Computed values

Formula  Case  Theory  Remark  Homogeneous-switching coercive field from the path's steepest slope, forward [MV/cm]  Ec,int from the path's maximum slope, backward direction [MV/cm]
wurtzite Al0.75Sc0.25N containing 2.08 at.% lanthanum relative to total cations  no applied stress, one quasirandom Al35Sc12LaN48 supercell, single-domain homogeneous reversal by way of the h-BN-type structure  PBEsol  the same calculation in r2SCAN+rVV10 missed its lab check; real films switch at far lower fields  14.9  14.0
polar orthorhombic Hf0.5Zr0.5O2 (space group 29) with a cation-site Ge fraction of 6.25%  (111) film, 0% biaxial strain, Hf15Zr15Ge2O64 SQS cell, homogeneous polarization switching via the tetragonal phase  LDA  the same calculation in r2SCAN+rVV10 missed its lab check; real films switch at far lower fields  9.3  9.2
Nb,N-codoped polar orthorhombic ZrO2 (Pca2₁) with Nb on 3.12% of cation sites and N on 1.56% of anion sites  zero external stress, one special quasi-random Zr31NbO63N cell, domain-wall-free switching with interchange of the spacer and polar layers  r2SCAN  the same calculation in r2SCAN+rVV10 missed its lab check; another path to the same state is lower; real films switch at far lower fields  12.4  12.3
polar orthorhombic (Pca21) ZrO2 with Al on 6.25% of the cation sites and compensating vacancies on 1.56% of the O sites  (001) film at +1% biaxial strain, one quasi-random Zr30Al2O63 cell, uniform polarization reversal with oxygen crossing the cation planes, through Pbcm  PBEsol  the same calculation in r2SCAN+rVV10 missed its lab check; real films switch at far lower fields  16.7  13.4
polar orthorhombic (Pca21) Hf0.5Zr0.5O2 with La on 6.25% of the cation sites, Ti on 3.12% of the cation sites and compensating vacancies on 1.56% of the O sites  stress-free, one quasi-random Zr15Hf14La2TiO63 cell, uniform polarization reversal with oxygen crossing the cation planes, through Pbcm  PBEsol  the same calculation in r2SCAN+rVV10 missed its lab check; real films switch at far lower fields  15.2  15.0
polar orthorhombic (Pca21) Hf0.5Zr0.5O2 with Lu on 6.25% of the cation sites and compensating vacancies on 1.56% of the O sites  zero external stress, one special quasi-random Hf15Zr15Lu2O63 cell, domain-wall-free switching with interchange of the spacer and polar layers  r²SCAN+rVV10  this method missed its lab check; real films switch at far lower fields  10.8  10.3
wurtzite GaN containing 41.7 at.% scandium relative to total cations  uniform switching path through layered-hexagonal, (0001) film, ε_biax = +2%, one quasirandom Ga28Sc20N48 cell  r2SCAN  the same calculation in r2SCAN+rVV10 missed its lab check; real films switch at far lower fields  15.4  15.5
wurtzite AlN containing 33.3 at.% indium relative to total cations  uniform switching path through layered-hexagonal, (0001) film, ε_biax = 0%, one quasirandom Al32In16N48 cell  PBEsol  the same calculation in r2SCAN+rVV10 missed its lab check; real films switch at far lower fields  39.2  39.6
polar orthorhombic (Pca21) ZrO2 with Sb on 6.25% of the cation sites and compensating vacancies on 1.56% of the O sites  zero stress, single Zr30Sb2O63 SQS, homogeneous polarization switching via Pbcm, O ions crossing the cation planes  LDA  the same calculation in r2SCAN+rVV10 missed its lab check; real films switch at far lower fields  13.4  14.1
wurtzite-type Ga0.75Sc0.25N containing O at 12.5% of anion sites and charge-balancing cation vacancies at 4.17% of cation sites  no applied stress, one quasirandom Ga34Sc12N42O6 supercell, single-domain homogeneous reversal by way of the h-BN-type structure  r²SCAN+rVV10  this method missed its lab check; real films switch at far lower fields  26.0  25.5
polar orthorhombic (Pca21) Hf0.5Zr0.5O2 with Sc on 6.25% of the cation sites and compensating vacancies on 1.56% of the O sites  (111)-oriented film at -2% epitaxial strain, biaxial, one Hf15Zr15Sc2O63 special quasirandom structure, uniform switching in which polar layers become spacers and vice versa  r²SCAN+rVV10  this method missed its lab check; real films switch at far lower fields  10.0  9.1
Zn-Ti co-doped wurtzite AlN with 25% Zn and 25% Ti on the cation sites  no applied stress, one quasirandom Al24Zn12Ti12N48 supercell, single-domain homogeneous reversal by way of the h-BN-type structure  LDA  the same calculation in r2SCAN+rVV10 missed its lab check; real films switch at far lower fields  12.4  11.7
polar orthorhombic (Pca21) HfO2 with 12.5% Ce on the cation sites, the dopants filling adjacent cation planes in turn, normal to the a axis  Hf28Ce4O64 cell at zero stress, coherent polarization reversal in which polar layers become spacers and vice versa  r²SCAN+rVV10  this method missed its lab check; another path to the same state is lower; real films switch at far lower fields  16.2  16.2
polar orthorhombic (Pca21) Hf0.5Zr0.5O2  (111) film at -2% biaxial strain, one quasi-random Hf16Zr16O64 cell, uniform polarization reversal through the tetragonal structure  r²SCAN+rVV10  this method missed its lab check; real films switch at far lower fields  11.9  12.7
polar orthorhombic ZrO2 doped with 6.25% Ge (cation-site basis), dopant-ordered by filling adjacent cation planes perpendicular to the Pca2_1 c axis in turn  polarization flipped uniformly in a stress-free Zr30Ge2O64 cell, Pbcm route with oxygen moving to the other side of the cation planes  r²SCAN+rVV10  this method missed its lab check; real films switch at far lower fields  15.3  15.2
Ca-Zr co-doped wurtzite Al0.75Sc0.25N with 2.08% Ca and 2.08% Zr on the cation sites  no applied stress, one quasirandom Al34Sc12ZrCaN48 supercell, single-domain homogeneous reversal by way of the h-BN-type structure  r2SCAN  the same calculation in r2SCAN+rVV10 missed its lab check; real films switch at far lower fields  18.1  17.0
Zn-Ta co-doped wurtzite AlN with 4.17% Zn and 2.08% Ta on the cation sites  no applied stress, one quasirandom Al45Zn2TaN48 supercell, single-domain homogeneous reversal by way of the h-BN-type structure  r²SCAN+rVV10  this method missed its lab check; real films switch at far lower fields  29.0  28.9
polar orthorhombic Hf0.25Zr0.75O2 (space group Pca2₁)  zero stress, single Zr24Hf8O64 SQS, homogeneous polarization switching via Pbcm, O ions crossing the cation planes  r2SCAN  the same calculation in r2SCAN+rVV10 missed its lab check; real films switch at far lower fields  15.5  15.5
wurtzite GaN with Mg on 12.5% of the cation sites and Ti on 12.5% of the cation sites  stress-free, one quasi-random Ga36Mg6Ti6N48 cell, uniform polarization reversal through the layered hexagonal structure  r²SCAN+rVV10  this method missed its lab check; real films switch at far lower fields  27.5  28.4
polar orthorhombic (Pca21) ZrO2 with Ca on 3.12% of the cation sites and compensating vacancies on 1.56% of the O sites  (001) film at -3% biaxial strain, one quasi-random Zr31CaO63 cell, uniform polarization reversal with the polar and spacer layers swapping roles  r2SCAN  the same calculation in r2SCAN+rVV10 missed its lab check; real films switch at far lower fields  9.1  7.1
Hf0.5Zr0.5O2 in the polar orthorhombic Pca2_1 structure with Y replacing 6.25% and Ge replacing 3.12% of the cations, charge-balanced by vacancies on 1.56% of the O sites  zero external stress, one special quasi-random Zr15Hf14Y2GeO63 cell, domain-wall-free switching with interchange of the spacer and polar layers  r²SCAN+rVV10  this method missed its lab check; real films switch at far lower fields  8.3  6.5
Zn-Si co-doped wurtzite AlN with 4.17% Zn and 4.17% Si on the cation sites  no applied stress, one quasirandom Al44Zn2Si2N48 supercell, single-domain homogeneous reversal by way of the h-BN-type structure  r2SCAN  the same calculation in r2SCAN+rVV10 missed its lab check; real films switch at far lower fields  34.7  34.8
polar orthorhombic (Pca21) ZrO2 with Sr on 3.12% of the cation sites and compensating vacancies on 1.56% of the O sites  (001) film at -1% biaxial strain, one quasi-random Zr31SrO63 cell, uniform polarization reversal through the tetragonal structure  LDA  the same calculation in r2SCAN+rVV10 missed its lab check; real films switch at far lower fields  7.5  6.1
wurtzite AlN:Si with 12.5% cation-site substitution and 4.17% of cation sites vacant for charge compensation  no applied stress, one quasirandom Al40Si6N48 supercell, single-domain homogeneous reversal by way of the h-BN-type structure  LDA  the same calculation in r2SCAN+rVV10 missed its lab check; real films switch at far lower fields  27.1  25.9